[DFT-PBEsol] Sc5P4S (space group I4/mmm), at 6 GPa: computed E_gap = 0.00 eV
[GW (G₀W₀@r²SCAN)] Bi2Sb4SeTe8 (space group Cm): computed smallest valence-to-conduction band gap at the same k-point = 0.567 eV